Calculations on ZrSe₃ [P2₁/m, monoclinic] with r²SCAN+rVV10 yield a bulk elastic modulus of 38 GPa. Calculations on stannite ZnCu₂GeS₄ [I4̄2m, tetragonal] with r²SCAN yield an average volume per atom of 18.5 Å³/atom.